Computed values

| formula | case | theory | remark | zero-point correction to the activation barrier (from the start of the path) [eV] |
|---|---|---|---|---|
| OH-functionalized amorphous SiO2 (4.1 groups/nm²) | reaction O-H* + O-Pd(acac)* → (O)2Pd* + Hacac (later ligand exchange; following O-H* + Pd(acac)2 → O-Pd(acac)* + Hacac; the grafted Pd is bonded to one O and one OH of the surface), computational cell spanning 1.45 nm^2 | r2SCAN+rVV10 | one patch of a glass that a learned potential made | -0.09 |